Within LDA, monoclinic SnHf2S4Se2 [Cm] is found to have a theoretical Eg (direct) of 1.230 eV.

The point defect C_O (next to 1 Ir) in tetragonal IrBa2O4 [I4/mmm] (substituted fraction x = 1/20) was studied in HSE06, where its substitution energy equals 5.27 eV.

The point defect V_Pt⁰ (site 2 of 4) in tetragonal Pt9MnLa2 [P4/mmm] (24-atom simulation cell) was studied in TM, where its DOS near EF (about ±0.4 eV) equals 0.652 states/eV per atom, its spin polarization ratio near the Fermi energy equals 8.50 %, its total spin magnetic moment of the cell equals 8.956 Bohr magnetons and its maximum local spin moment equals 3.916 Bohr magnetons.

Within r²SCAN, a neutral N vacancy (next to 4 Al) in GaAl2N3 [I-4m2] (54-atom cell) is found to have an avg. 1NN radial relaxation around the defect (+ outward, − inward) of -0.007 angstrom and a largest displacement of a host atom of 0.044 angstrom.

The (100) surface of LaTi2Rh2 [I4/mmm] (4.3 Å film) was studied in PBEsol, where its γ_surf equals 1.68 J/m2.

The point defect Pb_In in orthorhombic Ga2InN3 [Pmn2_1] (substituted fraction x = 1/4) was studied in LDA (remark: doubtful: it includes the strain energy of another functional's geometry), where its substitution energy equals 2.22 eV.

A neutral S-on-Te antisite in Pt2S2SeTe [P2/m] (24-atom cell) was studied in rVV10, where its DOS near EF (about ±0.4 eV) equals 0.240 states/eV per atom.

rhombohedral Zn3BeSeS3 [R3m] was studied in OFR2, where its mh* (harmonic average over directions) equals 0.463 m_0 and its formation energy referenced to the P-43m phases of BeZn3Se4 and BeZn3S4 equals 7.449 meV/atom.